the filling of voids (a learned potential's choice of filling) gives Pm2AsS in I41/amd a number of F atoms inserted per formula unit of 1.

the filling of voids (a learned potential's choice of filling) predicts that orthorhombic BaEr₆Ir₂Po₂ in Imm2 (element: F) has a number of F atoms inserted per formula unit of 2.